First-principles data

We ran HSE06 on Ca2AlGeAs in P21/m, #11 and found that its computed minimum direct energy gap is 0.343 eV.

We ran r2SCAN on Al substituting for Mg in MgLaNO in Pmc21 (1 in 8) and found that its lattice constant a is 3.924 Å, its cell length b is 5.971 Å, its cell length c is 5.504 Å, its mean dopant-site bond length (CN = 4) is 1.870 Å and its per-atom volume change ΔV/V_0 is -1.678 %.

We ran vdW-DF3-opt2 on a (110)-oriented surface of ordered W0.625Mo0.375 in P4/mmm, #123 (11.1 Å slab) and found that its vacuum work function is 4.90 eV.

We ran PBEsol on Na3SmBr6 in R-3, #148 and found that its volume is 31.8 Å³/atom.